ordered Mg₀.₈Cd₀.₂Se in R3m, no. 160 by HSE06 → theoretical bandgap 2.66 eV
RbMoSeO₆ in P312, no. 149 by PBEsol → volume per atom 15.8 A^3/atom